Computed values

formula  case  method  remark  result
the reaction IrF6* + AlI2* → IrF5* + AlFI2* on Al/Ir-terminated IrAl(110)  -  r²SCAN+rVV10//rev-vdW-DF2  this method puts whole depositions too far uphill; the surface itself rearranges  reaction energy for separately adsorbed reactants and products -3.42 eV
(0001) face of wurtzite-structure ZnO after hydroxylation, carrying 5.6 OH bridges per nm²  Si atom (in C3H9Si; bonded to 3 C, and to O of the surface) of reacted SiMe3Cl (split into C3H9Si (on O) and Cl (on Zn)), coverage 0.92 per nm²  r²SCAN ΔSCF on r²SCAN+rVV10 geometries  its lab check passed, but had no case like this; the slab has an unscreened polarization field; the slab's own field lowers the top's lines by roughly 0.2 eV against the substrate's; other products may be lower  binding energy Eb of the silicon 2p3/2 level with respect to the vacuum level of the surface without adsorbates (calibrated to one measured line) 103.54 eV
interstitial O₂ molecule in a-InZnO with In:Zn = 1:2  at a site beside a void where it rests at charge 0 as a triplet O2 molecule, with O bonded to In at 2.38 Å, and O bonded to In at 2.57 Å  r²SCAN  a learned potential made the glass; not checked against measurements, and a related check on crystals missed; one site in one model; in a larger cell the conduction band may take its electrons  Ec − ε(0/-2) 0.20 eV; Ec − ε(-1/-2) -0.23 eV
(100)-oriented orthorhombic Hf₀.₅Zr₀.₅O₂ on amorphous Al₂O₃  Hf atom (bonded to 7 O at 2.04 to 2.29 Å; 6.4 Å into the orthorhombic Hf0.5Zr0.5O2 from the interface) in a stack  PBEsol ΔSCF on HSE06 geometries  atoms' shifts narrowly missed their lab check; one small model of the interface; the alloy is an ordered stand-in; the frozen core made Hf's shifts 21% too large in test molecules  Hf 4f core-electron binding-energy shift ΔEb against the site-averaged value inside orthorhombic Hf₀.₅Zr₀.₅O₂ 0.01 eV; initial-state part of the Hf 4f shift (relative to the mean line inside the orthorhombic Hf0.5Zr0.5O2) 0.01 eV; final-state (screening) part of the Hf 4f shift (relative to the mean line inside the orthorhombic Hf0.5Zr0.5O2) 0.00 eV
bare monoclinic HfO2(-111)  etch step HBr(g) → Br (on 1 Hf) + H (on 1 O) (HBr splitting its H-Br bond, starting over Hf and O), 1.31 nm² cell  r²SCAN+rVV10  -  zero-point energy correction to the reaction energy, from separated reactants to product 0.15 eV
the gas-phase dissociation NbOF → NbF + O  -  r²SCAN-D4//ωB97X-D3(BJ)  not checked against measurements  bond cleavage energy at 0 K 7.54 eV
cyclo[CH(SiI)CHCHCHCH] adsorbed on the Si-terminated (011) surface of MnP-type RhSi (b < a < c)  -  rev-vdW-DF2  -  longest C-C bond length in the adsorbate 1.58 Å
CH₃CH₂O adsorbate on Ru(0001) precovered with ethylcyclopentadienyl at an areal density of 1.9 nm⁻²  1.59 nm² cell  RPBE//rev-vdW-DF2  the same calculation in rev-vdW-DF2 missed its lab check on clean surfaces  formation energy relative to CH₄(g), H₂O(g) and H₂(g) 2.08 eV
Co on Te's site in free-standing monolayer 2H-MoTe2  -  dielectric-dependent range-separated hybrid r²SCAN  -  preferred charge state when the Fermi level lies at the middle of the band gap 0.00 e; highest thermodynamically stable charge state 1 e; most negative stable charge state -1 e
NH₃/Mo(111) adsorption system  -  RPBE//rev-vdW-DF2  the same calculation in rev-vdW-DF2 missed its lab check on binding energies  ΔG_ads (harmonic approximation, 200 °C, 10 Pa) 0.41 eV; ΔG_ads (harmonic approximation, 300 °C, 10 Pa) 0.62 eV; ΔG_ads (harmonic approximation, 400 °C, 10 Pa) 0.83 eV
gaseous Co(CO)(NO)  name: carbonyl(nitrosyl)cobalt  PBE0-D3(BJ)//ωB97X-D3(BJ)  not a one-electron transition, so may not be a spectrum's first strong band  IP_vert 7.66 eV
parallel-stacked bilayer GaSe halfway between the AbbA BccB and AbbA CaaC stackings  sites lettered from the bottom, anions in capitals  rev-vdW-DF2  not checked against measurements; sensitive to the choice of valence shells  stacking energy relative to AbbA BccB 14.39 meV per unit cell; vdW gap d_vdW (atomic plane to atomic plane) 3.332 Å